Computed values

DFT-r2SCAN gives intermetallic TiNb$_{2}$ (#139) a lattice constant a of 3.307 Å, a lattice constant c of 9.706 Å, a density of 7.312 g/cm³, a mean distance to the nearest neighbour of 2.815 Å and a mean distance from Ti to its 14 nearest neighbours of 3.041 Å.

DFT-HSE06 predicts that YFeB$_{2}$O$_{6}$ (#148) (remark: not the ground state) has a lattice constant a of 4.787 Å, a lattice constant c of 15.64 Å, a density of 4.211 g/cm³ and a mean distance to the nearest neighbour of 1.531 Å.

DFT-r2SCAN predicts that Nb$_{6}$CN$_{5}$ (#187) has a lattice constant a of 2.969 Å, a lattice constant c of 17.22 Å, a density of 8.075 g/cm³ and a mean distance to the nearest neighbour of 2.223 Å.

DFT-r2SCAN gives intermetallic Ta$_{5}$V (#123) (+3% uniaxial strain along [110]) a lattice constant a of 3.287 Å, a lattice constant c of 9.699 Å, a density of 15.16 g/cm³, a mean distance to the nearest neighbour of 2.774 Å, a shortest distance from Ta to its first shell of neighbours of 2.729 Å and a longest distance from Ta to its first shell of neighbours of 3.346 Å.